Computed values

r²SCAN + T-matrix and Boltzmann transport gives germanium at the zinc position in rhombohedral ZnInGaO4 [R3m] (ordered cell, defect charge +2, defect density 1e20 cm⁻³, relaxation time approximation at 300 K, scattering by free carriers not included) (remark: this method missed its lab check on dopants that give free carriers; the defect's scattering is probably a little low; the real, disordered material conducts heat much less well) a phonon frequency (below which 50% of the heat is carried) of 1.5 THz and a phonon mean free path (below which 50% of the heat is carried) of 230 nm. hybrid DFT (HSE06) gives iron at the silicon position in α-quartz SiO2 [P3221] (charge 0, spin 2, about C2 symmetry, nucleus: O with 2 Si at 1.61 Å, 4.03 Å from the atom with the most spin, mean of 2 alike) an isotropic ¹⁷O hyperfine coupling a of -0.34 MHz, an axial ¹⁷O hyperfine coupling b (A∥ = a + 2b) of -0.41 MHz, a quadrupole coupling eQVzz/h of ¹⁷O of -5.17 MHz, a field-gradient asymmetry η of 0.28, a net spin on the atom (in its Voronoi cell) of 0.006 electrons and a net p spin on the atom (in its PAW sphere) of 0.005 electrons.